Simulation summary

According to DD-r2SCAN + one-dimensional multiphonon theory with HSE06 coupling, a Si–Al defect pair (SiN–AlSi) in β-Si3N4 (N site in a shell of 3 Si, mean radius 1.73 Å, charge states +3 and +2 with net moments of 1 μB and 0 μB respectively, the +2 state being metastable) (remark: one charge is never the lowest (negative U); the repulsion is overstated; such values missed their lab check badly, and real capture can be far faster) has a direct multiphonon capture cross-section at 300 K (hole capture at charge +2) of 2.8e-22 cm².